Within DFT-LDA, SrCaTi2O6 (No. 123) is found to have a lattice constant a of 3.837 Å, a lattice constant c of 7.669 Å, a density of 4.699 g/cm³ and a mean distance to the nearest neighbour of 2.069 Å.
MnHg4O5 (No. 156) was studied in PBE+U, where its lattice constant a equals 3.659 Å and its lattice constant c equals 30.43 Å.
Within DFT (PBE), K3PBr6 (No. 225) (under an applied pressure of 1 GPa) is found to have a lattice constant a of 11.15 Å, a density of 3.004 g/cm³ and a mean distance to the nearest neighbour of 2.881 Å.
Sr2TiMnO6 (No. 225) was studied in DFT-LDA (remark: not the ground state), where its lattice constant a equals 7.592 Å, its density equals 5.678 g/cm³ and its mean distance to the nearest neighbour equals 2.037 Å.